Computed values

Compound & Symmetry & System & Functional & Remark & Work function [eV] \\
\hline
Rh3Sn4 & R-3m & (10-11) facet, slab thickness = 7.0 Å & DFT-PBEsol & - & 4.40 \\
Hf2TaRu & P4/mmm & (110) facet, slab thickness = 4.5 Å & DFT-HSE06 & - & 3.93 \\
HgTl & Pm-3m & (110) facet, slab thickness = 5.3 Å & r2SCAN+SOC & - & 3.94 \\
MgZrSb & I4/mmm & (001) facet, slab thickness = 7.4 Å & DFT-HSE06 & - & 3.42 \\
Ca4Sn2N & - & thin (001)-oriented layer, about 7 Å thick, orientation given in the ordered crystal's axes, with magnesium in place of the outermost calcium & DFT-HSE06 & doubtful & 4.02 \\
La3Rh4Ga2 & C2/m & (010) facet, slab thickness = 8.4 Å & DFT-HSE06 & - & 3.14 \\
Ta5Pd & Cmmm & (100) facet, slab thickness = 6.9 Å & DFT-r2SCAN & - & 4.63 \\
HfCoSi & Pnma & (010) surface, 9.5 Å film & DFT (LDA) & - & 4.66 \\
Ru2CuAl3 & P4/mmm & (101) surface, 11.4 Å film & DFT-PBEsol & - & 3.99 \\
InSnBi & P3m1 & (11-20) surface, 3.4 Å film & TM & - & 4.08 \\
CaPdBN & P4/nmm & (100) facet, slab thickness = 16.8 Å & DFT-PBEsol & - & 3.32 \\
Nb2Ti3C5 & C2/m & (100) surface, 8.9 Å film & DFT-r2SCAN & - & 3.91 \\
Ni7Ge2Si & I4/mmm & (100) facet, slab thickness = 7.2 Å & DFT-HSE06 & - & 4.56 \\
Sc6Ag5Sn & - & thin (001)-oriented layer, ~7 Å slab cut parallel to {110} of the cubic parent structure, with Mg occupying the outermost Ag sites & WC & - & 3.47 \\
L12 Ni3Fe & Pm-3m & (311) surface, 5.3 Å film & DFT-r2SCAN & - & 4.37 \\
RuNi4 & I4/m & (110) facet, slab thickness = 4.0 Å & r2SCAN+rVV10 & - & 4.66 \\